Within PBEsol ΔSCF on r2SCAN+rVV10 geometries, a surface Hf atom (bonded to 6 O, and to C of the adsorbate; 1.4 Å below the adsorbate-free surface's top heavy atom) beside intact adsorbed Ru(EtCp)2 on bare monoclinic-phase HfO$_{2}$ (-111) substrate (surface coverage 0.76 nm⁻²) (remark: its lab check passed, but had no case like this; less sure for a transition metal in a compound) is found to have a core-level Hf 4f7/2 binding-energy shift (relative to the substrate's own line) of 0.04 eV.